Calculated properties

According to r2SCAN on HSE06 geometries, a missing O atom paired with substitutional Hf on the La site in hexagonal La2O3 (#164) (charge 0, spin 1/2, on the O site with 4 La at a mean 2.39 Å, about Cs symmetry, nucleus: La with 6 O at 2.37 to 2.79 Å, with the most spin, mean of 2 alike) (remark: hardly checked against measurements for such a metal; this charge is never the stable one; the orbital term is left out, and may be large; the isotropic part lacks core polarization) has an isotropic part of the ¹³⁹La hyperfine tensor of 42.2 MHz and an anisotropic ¹³⁹La hyperfine coupling constant b (A∥ = a + 2b) of -6.24 MHz.